Q: What does r2SCAN with semicore states give for an O atom (bonded to 1 In and 2 Ga at 1.82 to 2.28 Å) in amorphous In-Ga mixed oxide with a molar In-to-Ga ratio of 1:1 (defect-free, melt-quenched sample 4) (remark: such values missed their lab check; a learned potential made the glass)?
A: The oxygen-17 quadrupolar coupling C_Q is 5.89 MHz.